First-principles data

ordered WSSe$_{0.5}$Te$_{0.5}$ in #156, point defect V$_{\mathrm{W}}$[0] (next to 3 S and 3 Se), periodic cell with 24 atoms | revTPSS (remark: doubtful) | net spin moment of the cell: 0.437 μB | largest spin moment on one atom: 0.039 μB
(10$\bar{1}$0) PtAu surface in #166, 4.9-Å-thick slab | DFT (PBEsol) | density of states within about 0.2 eV of the Fermi level: 0.988 states/eV per atom